Simulation summary

Formula & System & Theory & Remark & ¹⁷⁷Hf isotropic hyperfine parameter a$_{iso}$ [MHz] & ¹⁷⁷Hf dipolar HFC A$_{dip}$ (A∥ = A$_{iso}$ + 2A_dip) [MHz] \\
\hline
m-hafnia & Mg-for-Hf substitution paired with a W-for-Hf substitution, charge -2, spin 1, about C1 symmetry, nucleus: Hf with 7 O at 2.04 to 2.24 Å, 3.42 Å from the atom with the most spin & DD-PBE0 on HSE06 geometries & hardly checked against measurements for such a metal; the isotropic part lacks core polarization & 5.35 & 0.17 \\